First-principles data

| Formula | Case | Method | Result |
|---|---|---|---|
| AlN, layered hexagonal, buckling suppressed by constraint, cation-site dopants Mg (12.5%) and W (4.17%) | cell and ions relaxed to zero stress, single Al40Mg6W2N48 SQS cell | r2SCAN+rVV10 | effective coordination number of Al 4.5; mean bond length of Al 1.946 Å; effective coordination number of Mg 4.8; mean bond length of Mg 2.074 Å; effective coordination number of W 4.6; mean bond length of W 1.930 Å |
| layered hexagonal (held flat) AlN with Hf on 6.25% of the cation sites and compensating vacancies on 2.08% of the cation sites | clamped to the wurtzite phase's (0001) plane at -2% biaxial strain, one quasi-random Al44Hf3N48 cell | r2SCAN+rVV10 | effective coordination number of Al 3.3; mean bond length of Al 1.784 Å; effective coordination number of Hf 4.2; mean bond length of Hf 1.988 Å; effective coordination number of N 3.2; mean bond length of N 1.791 Å |
| rock salt Al0.75Sc0.25N with P on 2.08% of the anion sites | cell and ions relaxed to zero stress, single Al36Sc12PN47 SQS cell | r2SCAN+rVV10 | effective coordination number of Al 5.8; mean bond length of Al 2.059 Å; effective coordination number of Sc 5.9; mean bond length of Sc 2.164 Å; effective coordination number of N 5.8; mean bond length of N 2.079 Å |
| calcium and tin co-doped zinc blende AlN, 8.33 at.% Ca and 8.33 at.% Sn on the cation sublattice | cell and ions relaxed to zero stress, single Al40Ca4Sn4N48 SQS cell | r2SCAN+rVV10 | effective coordination number of Al 4.0; mean bond length of Al 1.901 Å; effective coordination number of Sn 4.0; mean bond length of Sn 2.055 Å; effective coordination number of Ca 4.0; mean bond length of Ca 2.244 Å |